DFT results

At the r2SCAN+rVV10 level, the band of the antisymmetric deformation of CH3 bonded to three Ru (2 modes per cell) at the reacting site after the step GaMe3 → GaMe2* + Me* on clean Ru(0001) (1.0 nm² cell) (remark: such values missed their lab check in r2SCAN+rVV10; the product may have lower forms) shows a harmonic wavenumber (intensity-weighted mean) of 1316 cm-1 and a harmonic wavenumber with D in place of H of 956 cm-1.

At the r2SCAN+rVV10 level, the band of the bend of OH bonded to Si (the highest in wavenumber of 3 such; one mode per cell) at the reacting site after the step O-H* + SiPh(OMe)3 → O-SiPh(OMe)2* + MeOH on hydroxylated α-cristobalite SiO2(101) (single silanols, 4.9 OH/nm²) (1.6 nm² cell) (remark: such values missed their lab check in r2SCAN+rVV10; the product may have lower forms) shows a harmonic wavenumber of 1042 cm-1 and a harmonic wavenumber with D in place of H of 781 cm-1.

According to HSE06 at r2SCAN's lattice, the (Sc(Ga) + N(i)) complex in GaN (charge +2, Cs symmetry, local vibrational mode: the 3rd highest of 3, in a phonon gap) (remark: its lab check passed, but had no case like this) has a harmonic wavenumber of 373 cm-1.

According to RPBE at r2SCAN's lattice, the (N(O) + Sc(Zr)) complex in m-ZrO2 (charge +4, at a 3-fold site of O, C1 symmetry, local vibrational mode: the 2nd highest of 2) (remark: its lab check passed, but had no case like this; the structure may be metastable in r2SCAN) has a harmonic wavenumber (72-site cell, one k-point) of 846 cm-1.

According to RPBE, Al on Ge's site next to interstitial F in diamond-cubic Ge (space group Fd-3m) (at the measured lattice, charge 0, C1 but nearly Cs symmetry, local vibrational mode: the highest of 4, shared by the defect's Al and F) (remark: the cell may be too small) has a harmonic wavenumber (64-site cell, one k-point) of 590 cm-1.

At the r2SCAN+rVV10 level, a gain peak (mostly the symmetric C-H stretch of CH3 bonded to Si) in the infrared difference spectrum (after less before, reacting groups only, field normal to the surface, 20 cm-1 line width) of the step O-H* + O-SiMe2(NMe2)* → (O)2SiMe2* + HNMe2 (earlier: SiMe2(NMe2)2 binds at O-H and loses NMe2 as HNMe2) on hydroxylated α-Al2O3(0001) (15.3 bridging OH/nm²) (1.4 nm² cell) (remark: such values missed their lab check in r2SCAN+rVV10; the product may have lower forms) shows a harmonic wavenumber of 3009 cm-1.

At the r2SCAN+rVV10 level, a gain peak (mostly the Si-H stretch of SiH bonded to Ge and two Si) in the infrared difference spectrum (after less before, reacting groups only, field normal to the surface, 20 cm-1 line width) of the step SiH3Cl(g) → SiH2Cl* + H* (at the two atoms of one dimer (bare Si and bare Ge)) on bare Si(001) slab with the (2×1) reconstruction (2.4 nm² cell) (remark: the product may have lower forms) shows a harmonic wavenumber of 2163 cm-1.

At the rev-vdW-DF2 level, the band of the Si-N stretch of NH2 bonded to Si (mixed with the motion of the slab's own bonds; the higher in wavenumber of 2 such; 2 modes per cell) at the reacting site before the step N-H* + N-Hf(NH2)3* → (N)2Hf(NH2)2* + NH3 (earlier: HfCl4 binds at N-H and loses Cl as HCl, then NH3 replaces the grafted group's Cl with NH2, releasing HCl (three times)) on (0001) surface of β-Si3N4 bearing 6.0 NH2 and 6.0 NH per square nanometer (1.5 nm² cell) (remark: such values missed their lab check in r2SCAN+rVV10; less sure, as it couples to atoms that were held) shows a harmonic wavenumber (intensity-weighted mean) of 832 cm-1.

At the r2SCAN+rVV10 level, the band of the Si-O stretch of OH bonded to Si (mixed with the bend of OH bonded to two Zn; one mode per cell) at the reacting site after the step O-SiH2(NEt2)* + H2O → O-SiH2(OH)* + HNEt2 (earlier: SiH2(NEt2)2 binds at O-H and loses NEt2 as HNEt2) on amorphous InGaZnO4 with 6.9 OH/nm² (1.2 nm² cell) (remark: such values missed their lab check in r2SCAN+rVV10; one small patch, and a learned potential made the glass; the product may have lower forms) shows a harmonic wavenumber of 906 cm-1.

At the RPBE at r2SCAN's lattice level, Mg on Si's site next to Sc on Si's site in 4H-SiC (space group P63mc) (4H polytype, charge -1, Cs symmetry, local vibrational mode: the 3rd highest of 3, mostly of atoms other than the defect's Mg, in a phonon gap) (remark: its lab check passed, but had no case like this; the ground state's spin is unsure) shows a harmonic wavenumber of 663 cm-1.

At the PBEsol level, the band of the rock of CH3 bonded to N (the 3rd highest in wavenumber of 4 such; one mode per cell) at the reacting site after the step SiMe3(NMe2) → SiMe3* + NMe2* on clean Cu(110) (1.1 nm² cell) (remark: such values missed their lab check in r2SCAN+rVV10; the product may have lower forms) shows a harmonic wavenumber of 1051 cm-1.

At the PBEsol at r2SCAN's lattice level, the (B(Mg) + F(O)) complex in MgO (charge +2, Cs symmetry, local vibrational mode: the 2nd highest of 4) (remark: its lab check passed, but had no case like this) shows a harmonic wavenumber of 1135 cm-1.

According to rev-vdW-DF2, the band of the C-H stretch of CH bonded to two C and Rh (the lower in wavenumber of 2 such; one mode per cell) at the reacting site after the step RuCp2 → Ru(C5H5)* + C5H5* on clean Rh(111) (1.0 nm² cell) (remark: such values missed their lab check in r2SCAN+rVV10; the product may have lower forms) has a harmonic wavenumber of 3025 cm-1.

According to HSE06 at r2SCAN's lattice, the (Sr(Hf) + H(i)) complex in polar orthorhombic HfO2 (space group Pca21) (charge -3, C1 symmetry, local vibrational mode: the 2nd highest of 3) has a harmonic wavenumber of 1293 cm-1.

At the PBEsol level, the band of the bend of OH bonded to two Ir (mixed with the bend of CH bonded to two C and Ru; the lower in wavenumber of 2 such; one mode per cell) at the reacting site after the step RuCp2 → C10H9Ru* + H* (RuCp2 dissociates at a C-H bond of a ring) on p(2×2)-O on Ir(111) at a quarter monolayer in fcc hollows (1.0 nm² cell) (remark: such values missed their lab check in r2SCAN+rVV10; the product may have lower forms) shows a harmonic wavenumber of 766 cm-1.

According to r2SCAN, the (S(As) + H(i)) complex in CuAu-I ordered In0.5Ga0.5As (space group P-4m2) (In and Ga in alternate (001) planes (the real alloy is mostly random), charge 0, Cs symmetry, local vibrational mode: the highest of 5, mainly a stretch of Ga-H) has a harmonic wavenumber of 1700 cm-1, a harmonic wavenumber (64-site cell, one k-point) of 1700 cm-1 and a harmonic wavenumber (D in place of the defect's H) of 1209 cm-1.

According to RPBE, the (N(Se) + P(Se)) complex in 2H-WSe2 (2H polytype, at the measured lattice, charge 0, C1 symmetry, local vibrational mode: the 2nd highest of 7) has a harmonic wavenumber of 578 cm-1.

At the r2SCAN level, the (Cl(Te) + P(Te)) complex in ZnTe (charge 0, Cs symmetry, local vibrational mode: the highest of 9, mainly a stretch of Zn-P) shows a harmonic wavenumber of 372 cm-1 and a harmonic wavenumber (64-site cell, one k-point) of 372 cm-1.

According to r2SCAN+rVV10, the band of the bend of OH bonded to Hf and two La (the 2nd highest in wavenumber of 4 such; one mode per cell) at the reacting site before the step O-HfCl3* + H2O → O-HfCl2(OH)* + HCl (earlier: HfCl4 binds at O-H and loses Cl as HCl) on hydroxylated hexagonal La2O3(0001) at a coverage of 10.0 OH per nm² (1.2 nm² cell) (remark: such values missed their lab check in r2SCAN+rVV10; one of several forms of this termination) has a harmonic wavenumber of 789 cm-1 and a harmonic wavenumber with D in place of H of 578 cm-1.

According to PBEsol, the band of the bend of GeH bonded to Ge and two Si (2 modes per cell) at the reacting site after the step O-H* + Hf(NMe2)4 → O-Hf(NMe2)3* + HNMe2 on Si0.5Ge0.5(100) decorated with OH on each dimer's Si atom and H on its Ge atom, zigzag along the row (1.2 nm² cell) (remark: one random arrangement of the alloy; the product may have lower forms) has a harmonic wavenumber (intensity-weighted mean) of 533 cm-1.

According to r2SCAN, the (Al(Sc) + Va(Sc)) complex in cubic Sc2O3 (space group Ia-3) (charge 0, C1 symmetry, further mode above the host's phonon bands: the only one, largest on an O with 1 Al, 3 Sc and 1 O as neighbours) has a harmonic wavenumber of 736 cm-1.